Calculated properties

compound, symmetry, system, experiment, theory, remark, electron effective mass m* [mₑ]
GeH3BCl5PSn, No. 11, at 1 GPa, -, rVV10, -, 0.99
In2MnZnF6, No. 225, -, -, PBEsol+U, -, 0.42
open-framework Si (Si24), -, -0.8% uniaxial strain parallel to [001], unstrained Si (phase not stated): electron mass 0.19 m_e (smallest effective mass), MS0, -, 0.32
YIn3AlN5, No. 160, -, -, r2SCAN+D3(BJ)-ATM, -, 0.13
C4H12Si, No. 62, at 6 GPa, -, r2SCAN+D3(BJ), -, 0.61
TaOBr3, No. 39, -, -, r²SCAN, -, 3.08
In3GaAl2Sb6, No. 25, -, -, r²SCAN, -, 0.04
NaSe, No. 64, -, -, WC, -, 0.39
XeF2, No. 139, +0.75% uniaxial strain parallel to [001], -, rVV10, -, 1.21
Ca2Al3GaSe8, Pm, -, -, N12, doubtful, 0.61
CdClI, No. 11, +1.2% uniaxial strain parallel to [001], -, GLLB-SC, -, 0.38
Mg3Hg2ZnTe6, No. 8, -, -, r²SCAN, -, 0.12
Ca3V2O8, No. 12, "uniaxially strained by -2.25% along [010], zero transverse strain", -, r²SCAN, -, 2.07
K2PbSnGeTe4, No. 8, -, -, GGA-PBEsol, -, 0.29
Cu2InGaO4, R-3m, -, -, optB88-vdW, -, 0.45
YGaI2Cl2, No. 2, -, -, r2SCAN+rVV10, doubtful, 1.37
hcp Ar, -, at 2 GPa, "Ar (solid, Fm-3m) at ambient pressure: electron mass 0.45 m_e (from Wannier series of methyl iodide impurity, impurity absorption spectra)", rVV10, -, 0.48
Pb4ZnSeTe4, No. 8, -, -, r²SCAN, -, 0.29
RaAg2SiSe4, No. 23, -, -, mBEEF, -, 0.24
SiO2, No. 122, at 6 GPa, "SiO2 (amorphous): electron mass 0.5 m_e (film, tunnelling effective mass, thermally grown thin oxide, Fowler-Nordheim tunnelling)", LDA, -, 2.39
ZrMoWO8, No. 8, +1.5% uniaxial strain parallel to [010], -, LDA, -, 0.82
OCl2, No. 141, at 2 GPa, -, HSE06+D3, -, 1.14
elpasolite Cs2NaScCl6, -, "(001) in-plane biaxial strain of +2%, no out-of-plane cell relaxation", -, GGA-PBEsol, doubtful: the result may have an error that comes from the set-up or the analysis, 2.88
C20H8Br2Mn2O8S2, No. 2, -, -, rVV10, doubtful, 3.61
Li10SiP2Se12, No. 105, -, -, HSE, -, 0.46
SrMg2P2O8, No. 148, -, -, mBEEF, -, 0.46
LaCN2Cl, No. 11, -, -, LDA, -, 1.95
C11H8BrN3O, No. 2, at 1 GPa, -, r2SCAN+D3(BJ), doubtful, 2.68
C4H9N7, No. 11, at 4 GPa, -, HSEsol, doubtful, 2.70
PbSnS2, Amm2, +0.5% biaxial strain in the (001) plane, -, rSCAN, -, 0.22
C3H9ClPb, P21/m, -, -, PBEsol+D3(BJ), -, 0.69
Na2ZnBr4, No. 65, (001)-plane biaxial strain: -1%, -, HSE, -, 0.38